DFT-r2SCAN run on 180° ferroelectric domain wall on (100) in tetragonal PbTiO₃, held at its room-temperature lattice (remark: the same calculation in r2SCAN+rVV10 missed its lab check) finished: domain wall thickness 2ξ from a hyperbolic tangent fit = 3.6 Å
r²SCAN+rVV10 run on 180° ferroelectric domain wall on (110) in tetragonal BaTiO₃, at -1% biaxial strain across the polar axis (remark: this method missed its lab check) finished: domain wall thickness 2ξ from a hyperbolic tangent fit = 3.1 Å